DFT results

According to r2SCAN+rVV10, Mg4MnTe4Se (space group I-4) (at 300 K) has a median mean free path Λ of thermal energy carriers of 190 nm, a thermal-conductivity-weighted median phonon group velocity of 2.1 km/s and a median heat-carrier lifetime of 86 ps.

At the DFT-r2SCAN level, KAsO<sub>2</sub> (space group Pbcm, #57) (at 300 K) shows a median mean free path Λ of thermal energy carriers of 9.2 nm, a thermal-conductivity-weighted median phonon group velocity of 2.3 km/s and a median heat-carrier lifetime of 4.1 ps.